Calculated properties

Compound; Space group; Method; Energy of mixing from TiNi4Ga and NbNi4Ga in the C2/m structure [meV/atom]
Ga2NbNi8Ti; P-1; r2SCAN+rVV10; -0.539